DFT results

diffusion of the interstitial C along the Σ3 (112)[1-10] symmetric tilt grain boundary in CsCl-type NiAl by RPBE (remark: not checked against measurements) => segregation energy referenced to the identical defect in bulk NiAl (negative values favor segregation) -0.97 eV